formula & symmetry & theory & remark & magnetization M [μ_B/atom] \\
\hline
K₂Pb₂Se₃ & I2₁3, No. 199 & r²SCAN+rVV10 & - & 0.0 \\
BaCrVF7 & C2 & r²SCAN & - & 0.0 \\
GdRh₆Zn₃ & P6/mmm, No. 191 & r²SCAN & - & 0.5 \\
Ruddlesden-Popper Ba₂RuO₄ & - & r²SCAN & the magnetic order is undecided & 0.3 \\
CaRu₂O₆ & Pmn2₁, No. 31 & r²SCAN & - & 0.0 \\
Y₃Pt₅Al₆ & Immm, No. 71 & r²SCAN & - & 0.0 \\
TlF & Fm3̄m, No. 225 & r²SCAN+rVV10 & - & 0.0 \\
Pb₂LuSbO₆ & C2, No. 5 & r²SCAN+rVV10 & - & 0.0 \\